gaseous SiCl2(OtBu), name: (tert-butoxo)dichlorosilicon
functional: CCSD(T)//ωB97X-D3(BJ)
remark: not checked against measurements
vertical IE: 8.30 eV
adiabatic ionization potential: 6.92 eV
electron affinity (vertical): 1.32 eV
adiabatic electron affinity: 2.45 eV
VDE of the anion: 3.43 eV

gaseous HfCp(NMe2), name: (cyclopentadienyl)(dimethylamido)hafnium
functional: CCSD(T)//ωB97X-D3(BJ)
remark: not checked against measurements
vertical IE: 6.08 eV
adiabatic ionization potential with rearrangement of the cation: 5.51 eV
electron affinity (vertical): 0.38 eV

gaseous Mo(acac), name: (acetylacetonato)molybdenum
functional: CCSD(T)//ωB97X-D3(BJ)
remark: not checked against measurements; a ground state's spin is unsure
vertical IE: 5.83 eV
adiabatic ionization potential: 5.42 eV
electron affinity (vertical): 0.49 eV
adiabatic electron affinity: 0.88 eV
VDE of the anion: 1.06 eV

gaseous Sc(OAc)3, name: tris(acetato)scandium
functional: PBE0-D3(BJ)//ωB97X-D3(BJ)
remark: not checked against measurements
vertical IE: 10.16 eV
adiabatic ionization potential with rearrangement of the cation: 9.46 eV

gaseous S(OiPr)2, name: diisopropoxosulfur
functional: r2SCAN-D4//ωB97X-D3(BJ)
remark: not checked against measurements
vertical IE: 8.05 eV
adiabatic ionization potential: 7.39 eV
adiabatic electron affinity: 0.43 eV
VDE of the anion: 2.38 eV

gaseous PdF(hfac), name: fluoro(hexafluoroacetylacetonato)palladium
functional: PBE0-D3(BJ)//ωB97X-D3(BJ)
remark: not checked against measurements
vertical IE: 10.00 eV
adiabatic ionization potential: 9.84 eV
electron affinity (vertical): 2.62 eV
adiabatic electron affinity: 3.16 eV
VDE of the anion: 3.96 eV

gaseous MnCp(C2Me2)(CO), name: (2-butyne)(carbonyl)(cyclopentadienyl)manganese
functional: B2GP-PLYP-D3(BJ)//ωB97X-D3(BJ)
remark: not checked against measurements; a ground state's spin is unsure; spin-contaminated
vertical IE: 6.21 eV
adiabatic ionization potential: 5.90 eV
adiabatic electron affinity: 0.23 eV

gaseous NiMe2(tmeda), name: dimethyl(tetramethylethylenediamine)nickel
functional: ωB97M-V//ωB97X-D3(BJ)
remark: not checked against measurements
vertical IE: 5.83 eV
adiabatic ionization potential: 5.74 eV
adiabatic electron affinity (AEA) with the anion as a loose complex of fragments: 0.19 eV
VDE of the anionic complex of weakly interacting fragments: 1.88 eV